| formula | system | functional | remark | result |
|---|---|---|---|---|
| gaseous Ti(OMe) | name: methoxotitanium | ωB97M-V//ωB97X-D3(BJ) | a ground state's spin is unsure | change in the cation's energy on relaxing from the neutral's geometry -0.17 eV; change in the anion's energy on relaxing from the neutral's geometry -0.06 eV |
| gaseous SnCl2(NH2) | name: amidodichlorotin | ωB97M-V//ωB97X-D3(BJ) | - | change in the cation's energy on relaxing from the neutral's geometry -0.93 eV; change in the anion's energy on relaxing from the neutral's geometry -0.81 eV |
| gaseous Ti(OH)4 | name: tetrahydroxotitanium | ωB97M-V//ωB97X-D3(BJ) | - | change in the cation's energy on relaxing from the neutral's geometry -1.03 eV |
| gaseous TaF5(thf) | name: pentafluoro(tetrahydrofuran)tantalum | ωB97M-V//ωB97X-D3(BJ) | - | change in the cation's energy on relaxing from the neutral's geometry (the cation is in loosely held pieces) -1.01 eV |
| gaseous Ir(MeCp)(C2H4)2 | name: bis(ethylene)(methylcyclopentadienyl)iridium | ωB97M-V//ωB97X-D3(BJ) | - | change in the cation's energy on relaxing from the neutral's geometry -0.63 eV |
| gaseous PtO(OH)2 | name: dihydroxooxoplatinum | ωB97M-V//ωB97X-D3(BJ) | - | change in the cation's energy on relaxing from the neutral's geometry -0.17 eV; change in the anion's energy on relaxing from the neutral's geometry -1.30 eV |
| gaseous SiMe2(NEt2) | name: (diethylamido)dimethylsilicon | ωB97M-V//ωB97X-D3(BJ) | - | change in the cation's energy on relaxing from the neutral's geometry -1.07 eV; change in the anion's energy on relaxing from the neutral's geometry -0.68 eV |
| gaseous InH2(iPr) | name: dihydrido(isopropyl)indium | ωB97M-V//ωB97X-D3(BJ) | - | change in the cation's energy on relaxing from the neutral's geometry -1.03 eV; change in the anion's energy on relaxing from the neutral's geometry -0.30 eV |
| gaseous BCl(NMe2) | name: chloro(dimethylamido)boron | ωB97M-V//ωB97X-D3(BJ) | - | change in the cation's energy on relaxing from the neutral's geometry -1.48 eV; change in the anion's energy on relaxing from the neutral's geometry -0.43 eV |
| gaseous Si(NCO)2 | name: bis(isocyanato)silicon | ωB97M-V//ωB97X-D3(BJ) | - | change in the cation's energy on relaxing from the neutral's geometry -0.54 eV; change in the anion's energy on relaxing from the neutral's geometry -0.27 eV |
| gaseous Ga(OiPr)2 | name: diisopropoxogallium | ωB97M-V//ωB97X-D3(BJ) | - | change in the cation's energy on relaxing from the neutral's geometry -1.07 eV; change in the anion's energy on relaxing from the neutral's geometry -0.81 eV |
| gaseous BMeBr2 | name: dibromo(methyl)borane | ωB97M-V//ωB97X-D3(BJ) | - | change in the cation's energy on relaxing from the neutral's geometry -0.44 eV |
| gaseous SnH3(NEt2) | name: (diethylamido)trihydridotin | ωB97M-V//ωB97X-D3(BJ) | - | change in the cation's energy on relaxing from the neutral's geometry -0.56 eV |
| gaseous CuF(dmap) | name: (1-dimethylamino-2-propoxo)fluorocopper | ωB97M-V//ωB97X-D3(BJ) | a ground state's spin is unsure; the ion is at best metastable | change in the cation's energy on relaxing from the neutral's geometry -0.19 eV |
| gaseous Ge(SiH3)3 | name: tris(silyl)germanium | ωB97M-V//ωB97X-D3(BJ) | - | change in the cation's energy on relaxing from the neutral's geometry -0.56 eV; change in the anion's energy on relaxing from the neutral's geometry -0.89 eV |
| gaseous GeMe3(NMe2) | name: (dimethylamino)trimethylgermane | ωB97M-V//ωB97X-D3(BJ) | - | change in the cation's energy on relaxing from the neutral's geometry -0.61 eV |